According to PET-OMAD-S (machine-learned potential), a (100) slab of tungsten molybdenum nitride WMoN2 (Pmm2) (12.8 Å slab) has a surface energy of 1.95 J/m².

According to DFT-PBEsol, a (010) slab of MnP-type PdSi (5.2 Å slab) has a surface energy of 1.55 J/m².

According to DFT-PBEsol, the (001) surface of Ga2Al2SiO8 (C2/m) (14.9 Å film) has a surface energy of 1.76 J/m².

According to DFT-PBE, a (100) slab of tetragonal ZrAl3 (6.0 Å slab) has a surface energy of 1.71 J/m².

At the DFT (LDA) level, a (100) slab of tantalum phosphide TaP2 (C2/m) (11.6 Å slab) (remark: doubtful: it includes the strain energy of another functional's geometry) shows a surface energy of 2.86 J/m².

According to DFT-PBEsol, a (001) slab of NaCl-type CsI (15.3 Å slab) has a surface energy of 0.08 J/m².

According to PET-MAD-S 1.6 (machine-learned potential), a (001) slab of molybdenum cobalt boride MoCo2B4 (Immm) (6.2 Å slab) has a surface energy of 2.46 J/m².

According to DFT (LDA), the (11-20) surface of CrPtTe2 (P-3m1) (4.2 Å film) (remark: doubtful: it includes the strain energy of another functional's geometry) has a surface energy of 0.40 J/m².

According to revPBE+D3(BJ), a (100) slab of In5P4As (I-4m2) (8.5 Å slab) (remark: doubtful: it includes the strain energy of another functional's geometry) has a surface energy of 0.83 J/m².

According to optB88-vdW, a (010) slab of Rh2O3(II)-type Al2O3 (4.8 Å slab) (remark: doubtful: it includes the strain energy of another functional's geometry) has a surface energy of 2.25 J/m². As measured, Al2O3 (phase not stated) has a mean surface energy of 0.905 J/m² (polycrystal).

At the DFT-PBEsol level, a (111) slab of antifluorite Li2S (Fm-3m) (9.9 Å slab) (remark: doubtful: it includes the strain energy of another functional's geometry) shows a surface energy of 0.39 J/m².

At the revPBE+D3(BJ) level, a (11-20) slab of gallium aluminum oxide GaAlO3 (R-3) (4.9 Å slab) (remark: doubtful: it includes the strain energy of another functional's geometry) shows a surface energy of 2.04 J/m².

At the PET-OMat-S (machine-learned potential) level, a (11-20) slab of cadmium manganese telluride CdMnTe2 (P-3m1) (6.2 Å slab) shows a surface energy of 0.26 J/m².

At the PW91 level, a (11-20) slab of MoIr intermetallic (P-6m2) (9.6 Å slab) (remark: doubtful: it includes the strain energy of another functional's geometry) shows a surface energy of 3.15 J/m².

At the DFT-PBEsol level, a (001) slab of Pd (Fm-3m) (9.7 Å slab) shows a surface energy of 1.92 J/m². Experiment gives Pd (fcc, Fm-3m) a mean surface energy of 2.1 J/m².

According to DFT-PBEsol, a (10-10) slab of zirconium vanadium carbide ZrVC2 (R-3m) (3.6 Å slab) has a surface energy of 2.84 J/m².

At the MACE-MPA-0 (machine-learned potential) level, the (11-20) surface of Li2TaNbO6 (R-3) (5.2 Å film) shows a surface energy of 0.78 J/m².

According to r2SCAN+SOC, the (11-20) surface of Ag3In (P-6m2) (7.7 Å film) (remark: doubtful: it includes the strain energy of another functional's geometry) has a surface energy of 0.68 J/m².

According to DFT-PBE, a (10-10) slab of ZrNiAl intermetallic (P-62m) (17.9 Å slab) has a surface energy of 2.09 J/m².

At the PET-OMat-S (machine-learned potential) level, the (11-20) surface of TaTiSi2 (R-3m) (5.4 Å film) shows a surface energy of 1.79 J/m².

At the PET-MAD-S 1.6 (machine-learned potential) level, a (111) slab of LuIn3 intermetallic (Pm-3m) (10.4 Å slab) shows a surface energy of 0.80 J/m².

At the DFT (LDA) level, a (010) slab of AuCuSn2 intermetallic (Imm2) (15.7 Å slab) (remark: doubtful: it includes the strain energy of another functional's geometry) shows a surface energy of 1.33 J/m².

According to DFT (LDA), the (11-20) surface of InGaAsSb (R3m) (8.5 Å film) has a surface energy of 0.46 J/m².

At the DFT-r2SCAN level, a (110) slab of niobium phosphide NbP (I41md) (12.9 Å slab) (remark: doubtful: it includes the strain energy of another functional's geometry) shows a surface energy of 2.24 J/m².

According to DFT-PBEsol, the (0001) surface of ilmenite-type LiNbO3 (R-3) (18.5 Å film) (remark: doubtful: it includes the strain energy of another functional's geometry) has a surface energy of 0.31 J/m².

According to SevenNet-l3i5 (machine-learned potential), a (100) slab of Li2Mg intermetallic (Cmcm) (9.8 Å slab) has a surface energy of 0.37 J/m².

According to DFT-PBE, a (010) slab of niobium vanadium phosphide NbVP2 (Imm2) (9.9 Å slab) has a surface energy of 2.61 J/m².

At the DFT-PBEsol level, a (100) slab of Nb2AsP (Imm2) (8.4 Å slab) shows a surface energy of 2.71 J/m².

At the DFT-PBEsol level, a (100) slab of FeB-type HfSi (Pnma) (6.8 Å slab) shows a surface energy of 2.65 J/m².

At the DFT-PBEsol level, a (001) slab of α-cristobalite SiO2 (P41212) (7.0 Å slab) shows a surface energy of 2.05 J/m². Experiment gives SiO2 (amorphous) a mean surface energy of 0.26 J/m² (296 K, total surface energy (enthalpy), heat of solution).

At the DFT-PBEsol level, a (100) slab of zirconium iron palladium silicide ZrFePdSi2 (I-4m2) (7.7 Å slab) (remark: doubtful: it includes the strain energy of another functional's geometry) shows a surface energy of 2.31 J/m².

At the DFT (LDA) level, the (10-10) surface of K2GeF6 (P-3m1) (19.5 Å film) (remark: doubtful: it includes the strain energy of another functional's geometry) shows a surface energy of 0.29 J/m².